cubic pyrochlore Y2Ge2O7
functional: a learned potential, harmonic, on a structure that the potential relaxed and DFT didn't
frequency of the softest zone-centre optic mode with a machine-learning interatomic potential (negative when imaginary): 96 cm⁻¹
highest Γ-point phonon frequency without LO-TO splitting (machine-learning potential): 781 cm⁻¹
minimum phonon frequency over cell-doubling q-points with a machine-learned interatomic potential (negative values denote imaginary frequencies): 98 cm⁻¹
imaginary soft-mode frequency from an ML potential (most negative value, 0 if none): 0 cm⁻¹
maximum phonon frequency (machine-learning potential): 807 cm⁻¹
average phonon frequency from a machine-learning interatomic potential: 401 cm⁻¹

Al2GaBC3 (space group P6_3cm)
functional: DFT (r2SCAN)
atomic volume: 11.6 Å3/atom

K3NbWO7 (space group P21/m)
functional: hybrid DFT (HSE06)
computed minimum direct band gap: 3.01 eV

MnMo2B2 (space group P4/mbm)
functional: DFT (r2SCAN)
atomic volume: 10.7 Å3/atom